{"compound": "ScCaCF", "space_group": "P63mc, No. 186", "method": "r2SCAN", "calculated least direct gap [eV]": 1.89}
{"compound": "MnInO5B", "space_group": "P-1, No. 2", "method": "r2SCAN+U", "formation energy [eV per atom]": -2.11}
{"compound": "Ru4VSi3", "space_group": "Im-3m, No. 229", "method": "r2SCAN", "bulk modulus [GPa]": 284}
{"compound": "YTi2O5", "space_group": "C2/c", "method": "r2SCAN+U", "density [g/cm³]": 4.35, "energy above competing phases [meV/atom]": 95}
{"compound": "V2Ti3Ba2O9", "space_group": "Amm2, No. 38", "method": "r2SCAN+U", "remark": "the magnetic order is undecided", "magnetic moment [μB per atom]": 0.06}
{"compound": "Au2Pt3Sr3Ba", "space_group": "Cmcm, No. 63", "method": "r2SCAN", "formation energy [eV per atom]": -0.82}
{"compound": "WCrO4", "space_group": "C2/m, No. 12", "method": "r2SCANh", "largest atomic moment [μB]": 2.40, "magnetisation [T]": 0.00, "lead of parallel spins over the best other order [meV per magnetic atom]": -26}
{"compound": "La2SbO5", "space_group": "P-1, No. 2", "method": "r2SCAN+rVV10", "density [g/cm³]": 6.37, "energy above competing phases [meV/atom]": 76, "cohesive energy [eV/atom]": 6.17}
{"compound": "Mo5O12", "space_group": "R-3c, No. 167", "method": "r2SCAN+U", "magnetic moment [μB per atom]": 0.00}
{"compound": "ScZn2", "space_group": "P63/mmc", "system": "(0001) surface", "method": "r2SCAN", "surface energy [J/m²]": 1.51}
{"compound": "CuMn2", "space_group": "Fmmm, No. 69", "system": "(001)-oriented surface", "method": "r2SCAN", "surface energy [J/m²]": 1.89}
{"compound": "WMnCu2Te5", "space_group": "C2, No. 5", "method": "r2SCAN+rVV10", "formation energy [eV per atom]": -0.15}